formula; space group; theory; remark; result
tetragonal CoAgAl2 intermetallic; P4/mmm; GGA-PBEsol; -; formation enthalpy -0.4 eV per atom
YMoSi; P4/nmm; SevenNet-0 (machine-learned potential); doubtful: the cell is unstable against strain in DFT; "stiffness matrix element C44 34.84 GPa; ν_VRH 0.358"